Calculated properties

HSE06 gives an O vacancy with 2 N replacing 2 neighboring O near the a-SiO2/a-InGaZnO4 interface (model 2) (a-InGaZnO4 side of interface 1, d = 2.3 Å) (remark: one site in one model; one charge is only metastable; a nearby site is lower; a lower state of another sort isn't counted; includes a wider rearrangement of the stack; an unsure charge correction; its depth differs with its charge; this method missed its lab check) a +4/+3 trap level above the valence band edge of amorphous InGaZnO4 of 3.63 eV. HISS predicts that N on O's site near the interface of amorphous Al2O3 on amorphous InGaZnO4 (2.5 Å into the amorphous InGaZnO4 from interface 1) (remark: one site in one model; a metastable level in HSE06; the glass itself may hold the carrier; includes a wider rearrangement of the stack; the same calculation in HSE06 missed its lab check) has a +1/0 trap level above the valence band edge of amorphous InGaZnO4 of 2.58 eV.